Calculated properties

Formula & Symmetry & Method & Atomic volume [Å^3/atom] \\
\hline
strontium nickel nitride (SrNiN) & No. 62 & r²SCAN & 17.4 \\